When a substitutional Al impurity adjacent to a substitutional Be impurity in cubic diamond (carbon) (charge 0, spin 1/2, about Cs symmetry, nucleus: Be with 6 C at 1.63 to 1.89 Å and 1 Al at 1.94 Å, part of the defect, 3.4 Å from the atom with the most spin) is calculated with DD-PBE0 on HSE06 geometries, the isotropic ⁹Be HFCC a_iso is 0.66 MHz, the ⁹Be dipolar HFC constant A_dip (A∥ = A_iso + 2A_dip) is -0.33 MHz, the CQ(⁹Be) is 1.54 MHz and the net unpaired spin inside the atomic Voronoi polyhedron is 0.009 electrons.